DFT results

formula & space group & theory & remark & result & expt. \\
\hline
Sr$_{2}$Pt$_{4}$Ge$_{3}$Sb & No. 115 & DFT-r2SCAN & - & density 10.4 g/cm³ & - \\
NiIr$_{2}$Zn$_{5}$ & No. 139 & DFT-r2SCAN & - & sizes of spin moments (with spin-orbit coupling, Ni) 0.18 μB; net spin moment (with spin-orbit coupling) 0.17 μB per formula unit & - \\
Ba2NiRhSn4 & Amm2 & DFT-r2SCAN & - & bulk modulus 57 GPa & - \\
Cr$_{3}$MnPt$_{12}$ & No. 123 & DFT-r2SCAN & - & mean Bader charge (Cr) 1.19 e; mean Bader charge (Mn) 1.12 e; mean Bader charge (Pt) -0.39 e & - \\
silica & No. 20 & DFT-r2SCAN & - & electron mass (along a) 0.56 m_e; electron mass (along b) 0.56 m_e; electron mass (along c) 0.56 m_e & SiO2 (amorphous): electron mass = 0.5 m_e (film, tunnelling effective mass, thermally grown thin oxide, Fowler-Nordheim tunnelling) \\
Rb$_{4}$Cd$_{3}$Cl$_{10}$ & No. 139 & r2SCAN+rVV10 & - & volume 28.9 Å³/atom & - \\
RbLuMnTe3 & Cmcm & r2SCAN+rVV10 & - & energy of formation -1.25 eV/atom & - \\
Ba$_{2}$PdPt$_{3}$Al$_{4}$ & No. 115 & DFT-r2SCAN & metallic, and in good metals electrons carry most of the heat & bulk over shear modulus 4.41; longitudinal sound speed 3.61 km/s; transverse sound speed 1.51 km/s; mean sound speed 1.71 km/s; Debye temperature 184 K; minimum lattice thermal conductivity 0.48 W/(m K) & - \\